DFT results

PBE+U predicts that monoclinic K₂V₂O₅F₂ (space group C2/c, #15) has a highest spin magnetic moment among all atomic sites of 0.000 μ_B. DFT (PBE) gives cubic Cr₆Co₆C (space group Fd3̄m, #227) a highest spin magnetic moment among all atomic sites of 0.000 μ_B. mBJ gives cubic BaSrNiWO₆ (space group F4̄3m, #216) (uniaxial strain ∥ [001]: +1.6%) a highest spin magnetic moment among all atomic sites of 1.809 μ_B. HSE03 gives monoclinic VCuCl₂F (space group P2/m, #10) a highest spin magnetic moment among all atomic sites of 2.095 μ_B. DFT (PBEsol) predicts that cubic K₃CrF₆ (space group Fm3̄m, #225) has a highest spin magnetic moment among all atomic sites of 2.695 μ_B. DFT (r2SCAN) gives rhombohedral Bi₂FeAlO₆ (space group R3̄, #148) a highest spin magnetic moment among all atomic sites of 4.114 μ_B. PBE+U predicts that monoclinic Li₃Co₃VO₈ (space group C2/m, #12) has a highest spin magnetic moment among all atomic sites of 0.980 μ_B. DFT (PBEsol) predicts that orthorhombic manganese(II) oxide (space group Pmc2₁, #26) has a highest spin magnetic moment among all atomic sites of 3.940 μ_B. Measurements on MnO (phase not stated) find an ordered moment of 4.58 μB (for Mn, type-II antiferromagnetic phase). DFT (LDA) gives monoclinic manganese metavanadate (space group C2/m, #12) (at 16 GPa) a highest spin magnetic moment among all atomic sites of 3.646 μ_B. DFT (PBE) gives cubic manganese chromite (space group Fd3̄m, #227) a highest spin magnetic moment among all atomic sites of 4.199 μ_B. hybrid DFT (HSE06) gives cubic cobalt monogermanide (space group Pm3̄m, #221) (constrained to the RuGe lattice) a highest spin magnetic moment among all atomic sites of 1.423 μ_B. DFT (PBEsol) gives cubic TlMnF₄ (space group P4̄3m, #215) a highest spin magnetic moment among all atomic sites of 3.634 μ_B. Experiment gives TlMnF4 (phase not stated) an ordered moment of 3.13 μB (for Mn, 1.34 K, neutron powder diffraction). LDA+U predicts that cubic rubidium nickel fluoride has a highest spin magnetic moment among all atomic sites of 1.759 μ_B. DFT (PBE) predicts that rhombohedral LaFe₁₂Si₆ (space group R3̄m, #166) has a highest spin magnetic moment among all atomic sites of 2.310 μ_B. DFT (r2SCAN) predicts that Li3V3NiO8 (space group C2) has a highest spin magnetic moment among all atomic sites of 1.660 μ_B. DFT (r2SCAN) predicts that monoclinic Li₇Co₃Mn₂O₁₂ (space group C2/m, #12) has a highest spin magnetic moment among all atomic sites of 2.860 μ_B.